ZnMn3S4 (Pmn2_1, no. 31) by r2SCAN → G-modulus 20 GPa, Young's modulus 55 GPa
Fe7CoRh6 (R-3, no. 148), (11-20) facet by r2SCAN → E_surf 2.27 J/m^2
LiPtSn2 (R-3m, no. 166), treated as non-magnetic by r2SCAN → cell volume per atom 21.9 A^3/atom
Ta2MoC2 (I4/mmm, no. 139) by r2SCAN → E_f -0.55 eV/atom
Si2O3F2 (P6mm, no. 183) by HSE06 → calculated band-gap energy 7.54 eV
YIn2N3 (P6_3mc, no. 186) by r2SCAN → calculated band-gap energy 0.00 eV
LiMgCdInTe4 (I-4, no. 82) by HSE06 → magnetic moment 0.00 μB per atom
Sc2Fe3Si3 (P2_1/m, no. 11) by r2SCAN (remark: the magnetic order is undecided) → magnetic moment 0.70 μB per atom
NiAl2ZrN4 (Pm, no. 6) by r2SCAN → cell volume per atom 10.7 A^3/atom
CaPm2TlN (P4/mmm, no. 123) by r²SCAN+rVV10 → cell volume per atom 23.9 A^3/atom
Fe4CoB3 (I4/mcm, no. 140) by r2SCAN → crystal density 7.35 g/cc, energy above the convex hull of competing phases 41 meV atom⁻¹, cohesive energy 5.46 eV/atom, Fermi-level density of states 0.66 per eV per atom
SrBr2 (P42/mnm) by r2SCAN → relative total energy ΔE of the fluorite-type phase -18 meV atom⁻¹
MgTaO (P4/nmm, no. 129) by r2SCAN → magnetic moment 0.00 μB per atom
K8Ag2WS8 (C2, no. 5) by r2SCAN → bulk modulus K 16 GPa
AlTaSiO6 (I4_1md, no. 109) by HSE06 → calculated band-gap energy 3.90 eV
Li7Mn9Rh7O32 (R3m, no. 160) by r²SCAN+U → E_f -1.74 eV/atom